Calculated properties

methyl-functionalized amorphous SiO2 (model of SiOCH) with 2.8 Si-CH3/nm² and 1.4 OH/nm², reaction OH* + PhPO3H2 → C6H6O3P* + H2O (PhPO3H2 = phenylphosphonic acid), 1.45 nm² supercell, gas pressure 10 Pa / transition-state theory on r2SCAN+rVV10 (remark: not checked against measurements; one patch of a glass that a learned potential made; the slab may have a lower form) / Arrhenius activation energy of desorption of the gaseous product (250 °C): 0.38 eV / log10 of the prefactor of desorption of the gaseous product in s⁻¹ (250 °C): 15.1 / log10 of the rate constant of desorption of the gaseous product in s⁻¹ (250 °C): 11.5
amorphous HfO2 surface bearing 6.7 OH groups per nm², reaction O-H* + Si(nPr)Cl3 → O-Si(nPr)Cl2* + HCl (Si(nPr)Cl3 = trichloro(propyl)silane), 1.19 nm² supercell, gas pressure 10 Pa / transition-state theory on r2SCAN+rVV10 (remark: not checked against measurements; one patch of a glass that a learned potential made; other bonds change too) / Arrhenius activation energy of desorption of the gaseous product (250 °C): 0.23 eV / log10 of the prefactor of desorption of the gaseous product in s⁻¹ (250 °C): 15.0 / log10 of the rate constant of desorption of the gaseous product in s⁻¹ (250 °C): 12.8
amorphous Si3N4 surface with 4.3 F atoms and 4.3 NH groups per nm², reaction N-H* + Hf(OtBu)4 → N-Hf(OtBu)3* + tBuOH (Hf(OtBu)4 = tetrakis(tert-butoxo)hafnium), 1.16 nm² supercell, gas pressure 10 Pa / transition-state theory on HSE06-D3(BJ)//r2SCAN+rVV10 (remark: not checked against measurements; its edge-sharing tetrahedra may be unusually reactive; one patch of a glass that a learned potential made; the slab has a lower form) / Arrhenius activation energy of desorption of the gaseous product (250 °C): 0.63 eV / log10 of the rate constant of desorption of the gaseous product in s⁻¹ (250 °C): 11.9
amorphous Ta2O5 surface bearing 4.7 OH groups per nm², reaction [C2H5O]* + MoCl5 → Cl* + [C2H5O]MoCl4 at a full inhibitor layer of ethanol (bound by EtOH + OH* → C2H5O* + H2O; 4.7 per nm²), less one molecule per cell,, 1.27 nm² supercell, gas pressure 10 Pa / transition-state theory on rev-vdW-DF2//r2SCAN+rVV10 (remark: not checked against measurements; in the adsorbed product the ligand only bridges to the surface; one patch of a glass that a learned potential made; the separated products may be too high; the slab has a lower form; with estimated vibrations) / Arrhenius activation energy of desorption of the gaseous product (400 °C): 0.72 eV / log10 of the rate constant of desorption of the gaseous product in s⁻¹ (400 °C): 12.4
bare tungsten(110), reaction C5H14NSi* + H2 → SiMe3(NMe2) + H* at a full inhibitor layer of (dimethylamino)trimethylsilane (bound by SiMe3(NMe2) → SiC5H14N* + ½ H2; 2.0 per nm²), 1.48 nm² supercell, gas pressure 10 Pa / transition-state theory on rev-vdW-DF2//r2SCAN+rVV10 (remark: r2SCAN+rVV10 missed its lab check on layers' densities and losses) / Arrhenius activation energy of desorption of the gaseous product (250 °C): 0.84 eV / log10 of the rate constant of desorption of the gaseous product in s⁻¹ (250 °C): 10.8
wurtzite CoO(0001) with 5.7 bridging OH per nm² (a model of cobalt's native oxide), carrying the product of Mo(CO)6 → Mo(CO)5* + CO, reaction Mo(CO)5* + H2 → Mo(CO)4(H2)* + CO, 1.40 nm² supercell, gas pressure 10 Pa / transition-state theory on r2SCAN+rVV10 (remark: not checked against measurements) / Arrhenius activation energy of desorption of the gaseous product (250 °C): 0.70 eV / log10 of the prefactor of desorption of the gaseous product in s⁻¹ (250 °C): 16.1 / log10 of the rate constant of desorption of the gaseous product in s⁻¹ (250 °C): 9.4
O-terminated TiN(111) with 1 ML O on the sites of the next N layer and H on 1/3 of the O atoms, reaction C5H13O3Si* + H2O → C5H14O3Si + OH* at a full inhibitor layer of trimethoxy(propyl)silane (bound by Si(nPr)(OMe)3 + H* → SiC5H13O2* + CH4O; 1.8 per nm²), 1.62 nm² supercell, gas pressure 10 Pa / transition-state theory on r2SCAN+rVV10 (remark: this method missed its lab check on layers' densities and losses) / Arrhenius activation energy of desorption of the gaseous product (250 °C): 1.52 eV / log10 of the prefactor of desorption of the gaseous product in s⁻¹ (250 °C): 18.6 / log10 of the rate constant of desorption of the gaseous product in s⁻¹ (250 °C): 3.9
Cu(100)(c(2×2))-Cl with Cl at θ = 0.5 in hollow sites of fourfold coordination, reaction Ru(tmm)(CO)3 → Ru(tmm)(CO)2* + CO* (and then CO leaves to the gas; Ru(tmm)(CO)3 = tricarbonyl(trimethylenemethane)ruthenium), 1.01 nm² supercell, gas pressure 10 Pa / transition-state theory on rev-vdW-DF2//r2SCAN+rVV10 (remark: not checked against measurements) / Arrhenius activation energy of desorption of the gaseous product (250 °C): 0.61 eV / log10 of the rate constant of desorption of the gaseous product in s⁻¹ (250 °C): 9.9
pristine Si–Co–Si trilayer-terminated CoSi2(111), reaction [C6H6N]* + Ru(tmm)(CO)3 → [C6H6N]Ru(tmm)(CO)2* + CO (Ru(tmm)(CO)3 = tricarbonyl(trimethylenemethane)ruthenium) at a full inhibitor layer of aniline (bound by aniline → C6H6N* + H*; 3.6 per nm²), less one molecule per cell,, 1.10 nm² supercell, gas pressure 10 Pa / transition-state theory on optB88-vdW//r2SCAN+rVV10 (remark: not checked against measurements; with estimated vibrations) / Arrhenius activation energy of desorption of the gaseous product (250 °C): 1.43 eV / log10 of the rate constant of desorption of the gaseous product in s⁻¹ (250 °C): 2.6
Cu2O(100) with 5.6 bridging OH per nm² (a model of copper's native oxide), carrying the product of O-H* + Mo(NMe2)4 → O-Mo(NMe2)3* + HNMe2, reaction Mo(NMe2)3* + H2 → MoH(NMe2)2* + HNMe2, 1.43 nm² supercell, gas pressure 10 Pa / transition-state theory on HSE06-D3(BJ)//r2SCAN+rVV10 (remark: not checked against measurements; a structure isn't fully relaxed) / Arrhenius activation energy of desorption of the gaseous product (250 °C): 0.73 eV / log10 of the rate constant of desorption of the gaseous product in s⁻¹ (250 °C): 10.8
AlN(0001), with NH2 on three in four of the top Al atoms and NH3 on the rest, carrying the product of N-H* + Ru(acac)2(CO)2 → N-Ru(acac)(CO)2* + Hacac, reaction Ru(acac)(CO)2* + H2 → RuH(CO)2* + Hacac, 1.00 nm² supercell, gas pressure 10 Pa / transition-state theory on r2SCAN+rVV10 (remark: not checked against measurements; the polar slab has an unscreened field; the precursor's own reaction is doubtful) / Arrhenius activation energy of desorption of the gaseous product (250 °C): 0.75 eV / log10 of the prefactor of desorption of the gaseous product in s⁻¹ (250 °C): 16.8 / log10 of the rate constant of desorption of the gaseous product in s⁻¹ (250 °C): 9.6
amorphous Al2O3 with 7.2 OH per nm², reaction C8H11O3Si* + H2 → C8H12O3Si + H* at a full inhibitor layer of trimethoxy(phenyl)silane (bound by SiPh(OMe)3 + H* → SiC8H11O2* + CH4O; 1.8 per nm²), 1.11 nm² cell, gas at 10 Pa / transition-state theory on HSE06-D3(BJ)//r2SCAN+rVV10 (remark: r2SCAN+rVV10 missed its lab check on layers' densities and losses; one patch of a glass that a learned potential made; other bonds change too; the slab has a lower form; with estimated vibrations) / Arrhenius activation energy of desorption of the gaseous product (250 °C): 1.77 eV / log10 of the rate constant of desorption of the gaseous product in s⁻¹ (250 °C): 4.1